Simulation summary

| Crystal | System | Functional | Remark | Result |
|---|---|---|---|---|
| Cr3Si-type Nb3Sb | after r2SCAN structural relaxation | r2SCAN+SOC | - | specific Sharvin conductance, (001) plane 0.214 ×10¹⁵ S/m²; specific Sharvin conductance, (110) plane 0.222 ×10¹⁵ S/m²; specific Sharvin conductance, (111) plane 0.230 ×10¹⁵ S/m² |
| elementary step AlFI2* → AlI2* + F* on the Al-terminated (110) surface of γ-TiAl | - | harmonic transition-state theory on optB88-vdW//rev-vdW-DF2 | the same calculation in rev-vdW-DF2 missed its lab check on barriers | log₁₀ of the forward rate constant kf (s⁻¹) at 200 °C 7.5; log₁₀ of the forward rate constant kf (s⁻¹) at 300 °C 8.5; log₁₀ of the forward rate constant kf (s⁻¹) at 400 °C 9.2; log10 kb (s⁻¹ per site, unit coverages) at 300 °C 11.0; base-10 logarithm of the reactive sticking coefficient at 300 °C 0.0 |
| the gas-phase dissociation HfCl3(NEt2)⁺ → HfCl2(NEt2)⁺ (rearranged) + Cl | - | ωB97M-V//ωB97X-D3(BJ) | not checked against measurements | energy of dissociation at 0 K 3.32 eV |
| AlH(CH3)2Br* → AlH(CH3)Br* + CH3* on Al-terminated Al3Ti(110) | - | RPBE//rev-vdW-DF2 | the saddle is mainly another motion than the bond's breaking | activation energy from the adsorbed reactant 0.25 eV |
| non-crystalline InGaZnO4 | reaction Ga-O + HF → Ga-F + H-O of one molecule with one Ga-O bond, at one 1.92 Å bond picked as typical, with the attacked Ga bonded to 5 O, and the leaving O to 1 Ga, 2 Zn and 1 In at angles of 102°, 105° and 109° to the bond | rev-vdW-DF2 on r2SCAN+rVV10 geometries | the same calculation in r2SCAN+rVV10 missed its lab check on reaction energies; a learned potential made the glass; other bonds change too; the search is unsure in glasses with a metal; the molecule falls apart with no barrier; the attacked bond doesn't fully break; includes a lasting rearrangement of the glass | energy of reaction from the separated gas molecule and glass, negative when energetically favored -0.32 eV |
| short-circuited Pt/BaTiO3/Pt heterostructure (tetragonal P4mm film, all layers (001)-oriented) | monodomain ferroelectric of 17 cation planes with TiO2 terminations, biaxially strained by -1%, fcc platinum epitaxially strained to it, atomically sharp interfaces | spin-polarized r2SCAN+rVV10 on geometries relaxed without spin | the same calculation in HSE06 missed its lab check; sensitive to the k-mesh; carriers spilled into the film in r2SCAN+rVV10, so barriers and fields reflect a pinned band edge, not the interface | n-type Schottky barrier with polarisation pointing away from the interface 0.47 eV; electron injection barrier at the electrode to which the polarization points -0.31 eV; depth of the valence-band maximum below the electrode Fermi level (P away from the interface) 1.77 eV; hole Schottky barrier height with polarization pointing toward the interface 2.55 eV |
| first intermediate in the aqueous cleavage of the Hf-O bond of Hf(OH)3-OHf(OH)3 (a cluster model of HfO2) by F⁻ | no further explicit waters, etchant at 1 mol/L, a path on which the metal first binds the new group; at this point: with the bond whole and a new group other than water on the metal | B3LYP-D4/C-PCM | - | Hf–O distance to the leaving group 2.016 Å; new Hf–F bond length 2.040 Å; angle θ between the newly formed bond and the bond to the leaving group (LG) 93 deg |
| lone Ir adatom on Ir(111) capped with one pseudomorphic Pt monolayer | - | PBEsol | not checked against measurements; functionals disagree on its spin; the added element's arrangement is assumed | hopping barrier along the easiest diffusion direction 0.276 eV |